{"formula": "gaseous Mo(allyl)⁻", "case": "quintet, anion of: (allyl)molybdenum", "xc": "ωB97M-V//ωB97X-D3(BJ)", "remark": "the triplet is spin-contaminated, so the true gap may differ much; a ground state's spin is unsure", "relative electronic energy of the triplet (quintet = 0) [eV]": 0.04}
{"formula": "gaseous MoCl(PMe3)2⁺", "case": "quintet, cation of: chlorobis(trimethylphosphine)molybdenum", "xc": "B2GP-PLYP-D3(BJ)//ωB97X-D3(BJ)", "relative electronic energy of the triplet (quintet = 0) [eV]": 0.34}
{"formula": "gaseous WHCl2⁻", "case": "quintet, anion of: dichlorohydridotungsten", "xc": "ωB97M-V//ωB97X-D3(BJ)", "remark": "the triplet is spin-contaminated, so the true gap may differ much", "relative electronic energy of the triplet (quintet = 0) [eV]": 0.44}
{"formula": "gaseous V(NEtMe)", "case": "name: (ethylmethylamido)vanadium", "xc": "r2SCAN-D4//ωB97X-D3(BJ)", "remark": "the triplet is spin-contaminated, so the true gap may differ much", "relative electronic energy of the triplet (quintet = 0) [eV]": 0.72}